Simulation summary

hexagonal zinc(II) oxide [P6$_{3}$mc] (wurtzite, (0001)[2-1-10] shear, all other stress components relaxed) was studied in DFT (r2SCAN) (remark: not checked against measurements), where its shear strain (engineering) at peak stress equals 26.7 %.
Within RPBE, cubic ruthenium monoaluminide [Pm-3m] (sheared along [1-11] on (110), cell otherwise free to relax) (remark: not checked against measurements; in r2SCAN an instability sets in before the peak) is found to have a shear strain (engineering) at peak stress of 24.5 %.
cubic molybdenum [Im-3m] (sheared along [1-10] on (110), cell otherwise free to relax) was studied in DFT (r2SCAN) (remark: not checked against measurements), where its shear strain (engineering) at peak stress equals 15.8 %.
cubic platinum dialuminide [Fm-3m] (fluorite, sheared on the (001) plane in the [100] direction, all other stresses relaxed to zero) was studied in RPBE (remark: not checked against measurements; in r2SCAN an instability sets in before the peak), where its shear strain (engineering) at peak stress equals 9.6 %.
Within DFT (r2SCAN), cubic aluminium [Fm-3m] (sheared along [1-10] on (111), cell otherwise free to relax) (remark: not checked against measurements; in r2SCAN an instability sets in before the peak) is found to have a shear strain (engineering) at peak stress of 18.6 %.
cubic germanium [Fd-3m] (sheared along [11-2] on (111), cell otherwise free to relax) was studied in DFT (r2SCAN) (remark: not checked against measurements), where its shear strain (engineering) at peak stress equals 31.5 %.
rhombohedral lithium metatantalate [R3c] (LiNbO$_{3}$ prototype, fully relaxed shear in the (0001)[-1100] slip system) was studied in DFT-PBEsol (remark: not checked against measurements; the functionals may not fail in the same way; in r2SCAN an instability sets in before the peak), where its shear strain (engineering) at peak stress equals 21 %.
CeO2 [Fm-3m] (fluorite-type structure, in shear on (111) along [11-2], other stresses relaxed) was studied in DFT (r2SCAN) (remark: not checked against measurements; in r2SCAN an instability sets in before the peak), where its shear strain (engineering) at peak stress equals 28 %.
cubic magnesia [Fm-3m] (sheared along [1-10] on (110), cell otherwise free to relax) was studied in DFT (r2SCAN) (remark: not checked against measurements; in r2SCAN an instability sets in before the peak), where its shear strain (engineering) at peak stress equals 28 %.
cubic cadmium(II) telluride [F-43m] (sheared along [1-10] on (111), cell otherwise free to relax) was studied in DFT-PBEsol (remark: not checked against measurements), where its shear strain (engineering) at peak stress equals 35 %.
trigonal silicon dioxide [P3$_{1}$21] (α-quartz structure, (11-20)[0001] shear, all other stress components relaxed) was studied in DFT (r2SCAN) (remark: not checked against measurements; the functionals may not fail in the same way; the indices depend on the axes' setting, which may be turned 180° about c from the usual one), where its shear strain (engineering) at peak stress equals 9.6 %.
Within DFT (r2SCAN), hexagonal tantalum mononitride [P-6m2] (WC prototype, fully relaxed shear in the (0001)[1-100] slip system) (remark: not checked against measurements) is found to have a shear strain (engineering) at peak stress of 15.9 %.
Within DFT-PBEsol, hexagonal gallium(III) nitride [P6$_{3}$mc] (wurtzite, (0001)[2-1-10] shear, all other stress components relaxed) (remark: not checked against measurements) is found to have a shear strain (engineering) at peak stress of 31.5 %.
Within DFT-PBEsol, ZrO2 [P42/nmc] (tetragonal structure, in shear on (010) along [100], other stresses relaxed) (remark: not checked against measurements; in r2SCAN an instability sets in before the peak) is found to have a shear strain (engineering) at peak stress of 19.8 %.
Within RPBE, cubic indium(III) phosphide [F-43m] (sheared along [110] on (001), cell otherwise free to relax) (remark: not checked against measurements) is found to have a shear strain (engineering) at peak stress of 29.9 %.
Within RPBE, hexagonal trisilicon tetranitride [P6$_{3}$/m] (β-Si$_{3}$N$_{4}$ structure, (01-10)[0001] shear, other stress components relaxed) (remark: not checked against measurements) is found to have a shear strain (engineering) at peak stress of 23.5 %.